crystal  case  theory  remark  result
oxygen interstitial close to the amorphous HfO2/amorphous InGa3Zn2O8 interface  z = 0.7 Å into a-HfO2 (z = 0 at interface 1), nearest bonded atoms 1 O at q = +2, 2 Hf and 2 Zn at q = -2  HSE06  one site in one model; not converged with the cell's size; its depth differs with its charge; this method missed its lab check  defect level (+2/+1) above EV of a-InGa3Zn2O8 1.35 eV; energy from the +2/+1 transition level up to the amorphous InGa3Zn2O8 CBM 1.51 eV; defect level (+2/+1) above EV of a-HfO2 0.79 eV; energy from the +2/+1 transition level up to the amorphous HfO2 CBM 4.76 eV
vacant O site with 2 N occupying 2 adjacent O sites, near the amorphous Al2O3/amorphous InGa3Zn2O8 interface  within non-crystalline InGa3Zn2O8, 0.3 Å from interface no. 1  r²SCAN  one site in one model; a metastable level in HSE06; involves a charge at which two N have bonded as N2 or its anion; the defect moves or rebonds away from this site; includes a wider rearrangement of the stack; an unsure charge correction; the same calculation in HSE06 missed its lab check  defect level (+6/+5) above EV of a-InGa3Zn2O8 1.10 eV